Simulation summary

HfZrBi (I4mm), (110) surface, 5.3 Å film
functional: HSE06
calculated Eg: 0.00 eV

HgPtCl6 (C2/m), sheet, 3 layers
functional: HSE06+D3
calculated Eg: 2.53 eV

SrMgAg₅, (100)-oriented slab, approx. thickness 7 Å, Au instead of the outermost Ag
functional: BLYP
calculated Eg: 0.00 eV

Y4AgZn (P4/mmm)
functional: WC
calculated Eg: 0.00 eV

CsTlF2 (C2/m)
functional: HSE06
calculated Eg: 4.78 eV

CoNiCu₂ (P3m1, trigonal), (112̄0) surface, t_film = 7.4 Å
functional: HSE06
calculated Eg: 0.00 eV

Ca₄Pd₂N (I4/mmm, tetragonal), (100) surface, t_film = 7.0 Å
functional: PBEsol
calculated Eg: 0.00 eV

GaAl₂As₃ (Pmn2₁, orthorhombic), (100) surface, t_film = 12.1 Å
functional: HISS
calculated Eg: 1.92 eV

NbF₄ (I4/mmm, tetragonal)
functional: HSE06+D3(BJ)
calculated Eg: 0.00 eV

Sc₄RuPd₃ (P4/mmm, tetragonal), (110) surface, t_film = 6.8 Å
functional: HISS
calculated Eg: 0.00 eV

Ba₈Sn₃GeP₈ (P1, triclinic)
functional: HSE06
calculated Eg: 0.88 eV

MgHfAs₂ (R3̄m, rhombohedral), (112̄0) surface, t_film = 7.6 Å
functional: HSE06
calculated Eg: 0.80 eV

CuAgIn₂Sn₂Se₈ (Imm2, orthorhombic)
functional: optB88-vdW
calculated Eg: 0.00 eV

Ta₂V₂C₃ (C2/m, monoclinic), (001) surface, t_film = 14.9 Å
functional: HSE06
calculated Eg: 0.00 eV

Hf₂ZnC (R3̄m, rhombohedral), (112̄0) surface, t_film = 6.5 Å
functional: SG4
calculated Eg: 0.00 eV

ZrTa₂Si₂ (P4/mbm, tetragonal), (100) surface, t_film = 10.3 Å
functional: r2SCAN
calculated Eg: 0.00 eV